Calculated properties

| Compound | Symmetry | Theory | Remark | Result |
|---|---|---|---|---|
| Nb2O5(111)/InTaO4(010) | - | r²SCAN+rVV10 with HSE06 band edges | - | VBO (film − the substrate) 0.0456 eV; CBO (film − the substrate) -1.21 eV |
| SnS2(0001) grown on PtS(110) | - | r²SCAN+rVV10 | - | separation work 0.438 J m-2; shortest distance across the interface 2.34 Å; interfacial dipole energy -0.802 eV |
| Cr2O3(0001) grown on AlF3(0001), fit 2 | - | r²SCAN+rVV10 | - | separation work 2.13 J m-2; shortest distance across the interface 1.85 Å; interfacial dipole energy -2.44 eV |
| cubic SrZrO3(100)/InSe(0001) [P-6m2] | - | r²SCAN+rVV10 with HSE06 band edges | - | VBO (film − the substrate) -0.469 eV; CBO (film − the substrate) 3.28 eV |
| Ni in Cu at 700 K | - | r²SCAN | - | GB segregation free energy -0.050 eV; lowest site segregation energy ΔE_seg -0.027 eV; excess volume per solute atom -1.34 Å3 |
| Cd(0001) grown on NdZn(111) | - | r²SCAN+rVV10 | - | separation work 1.86 J m-2; shortest distance across the interface 2.94 Å; contact potential difference (CPD) 1.30 eV |
| cubic ZrO2(110) grown on MgRh2O4(110) | - | r²SCAN+rVV10 | - | separation work 2.30 J m-2; shortest distance across the interface 1.96 Å; interfacial dipole energy -1.51 eV |
| Rb2PtC2(10-10) grown on LiBr(100), fit 2 | - | r²SCAN+rVV10 | - | separation work 0.153 J m-2; shortest distance across the interface 3.53 Å; interfacial dipole energy -0.183 eV |
| TaB2(10-11) grown on GaP(110) | - | r²SCAN+rVV10 | this method failed a lab check: work of separation | separation work 1.44 J m-2 |
| Ti3Sn | Cmcm | r²SCAN | - | heat of formation -0.34 eV atom⁻¹ |
| Ru(0001) on a CdTe(110) substrate | - | r²SCAN+rVV10 with HSE06 band edges | this method failed a lab check: a barrier's change between two metals on one substrate | ΦBn -0.145 eV; ΦBp 1.44 eV |
| Ta2C(0001) grown on CaGa4O7(100) | - | r²SCAN+rVV10 | - | shortest distance across the interface 2.02 Å; interfacial dipole energy 0.670 eV |